harmonic transition-state theory on rev-vdW-DF2 gives HCOOH(ads) → CHOH(ads) + O(ads) on the Pt(111) surface (remark: this method missed its lab check on barriers) a log10 of the forward rate constant in s⁻¹ at 200 °C of -3.7, a log10 of the forward rate constant in s⁻¹ at 300 °C of -1.0, a log10 of the forward rate constant in s⁻¹ at 400 °C of 0.9, a log10 of the backward rate constant in site⁻¹ s⁻¹ at 300 °C and unit coverages of 6.4 and a log10 of the reaction probability per gas-surface collision at 300 °C of -12.2.